Calculated properties

r2SCAN run on Ta2VFe2Co (C2/m) (remark: doubtful) finished: average volume per atom = 13.6 A^3/atom
PBEsol run on Lu2MoO6 (I-42m) finished: E_form = -2.91 eV atom⁻¹
PBEsol+D3 run on LiBaP (P63/mmc) finished: E_form = -1.04 eV atom⁻¹
AM05+SOC run on CaPtZnAl2 (I4mm) finished: near-Fermi-level density of states (DOS, window half-width ≈ 0.2 eV) = 0.489 states/eV per atom
r2SCAN+D3(BJ) run on CuSnS3 (R-3) (remark: without LO-TO splitting) finished: highest optical phonon frequency at Γ = 352 cm-1
HISS run on ditantalum silicide (Ta2Si) (I4/mcm), uniaxial strain ε = +2.4% along [100] finished: lowest q = 0 optical phonon frequency ν_opt (minus sign if imaginary) = 120.5 cm-1
HSE06+D3(BJ) run on Y2LuF3Br6 (C2/m) finished: average volume per atom = 27.3 A^3/atom
HSE06 run on LiMg2Ir3Ni3Ga3 (Imm2) finished: E_form = -0.48 eV atom⁻¹